Simulation summary

Formula, Space group, Functional, Computed offset of the absorption onset above the band gap [eV], Lowest photon energy with direct absorption coefficient α_dir ≥ 10 μm⁻¹ [eV], Coefficient of direct absorption for 589 nm light [per μm], η_max of an ideal 0.5 μm thick solar cell (direct transitions only) [%]
GaTiSnCl6, C2, r2SCAN+U+rVV10 shifted to the HSE06 gap, 0.16, 3.42, 0.00, 8.5
Sr2ZnSb2, Ibam, r2SCAN+rVV10 shifted to the HSE06 gap, 0.71, 2.05, 12, 6.6